Simulation summary

[DFT-PBE] Nb3CN2 [Amm2, #38]: formation energy = -0.9 eV/atom
[DFT-PBEsol] EuGe2-type BaSi2(11-20) surface, 8.2 Å film: work function = 2.9 eV
[DFT-PBE] ScIn2Al3S3Te6, nanosheet: mean distance to the nearest neighbour = 2.705 Å, height between the outermost atoms = 6.767 Å, lattice constant a = 6.742 Å, mean distance from In to its 6 nearest neighbours = 2.987 Å, mean distance from Sc to its 6 nearest neighbours = 2.900 Å
[DFT-PBEsol] corundum-type Ga2O3(0001) surface, 11.2 Å film: ionization potential = 6.9 eV